Calculated properties

| formula | symmetry | system | method | remark | (0/+2) defect level above the top of the valence band [eV] | (0/+2) defect level below the bottom of the conduction band [eV] | (-2/0) defect level above the top of the valence band [eV] | (-2/0) defect level below the bottom of the conduction band [eV] |
|---|---|---|---|---|---|---|---|---|
| ordered Hg₀.₅Zn₀.₅S | #115 | Hg vacancy | r2SCAN with HSE06 band edges | further charges may be stable | 0.44 | 1.10 | 0.59 | 0.94 |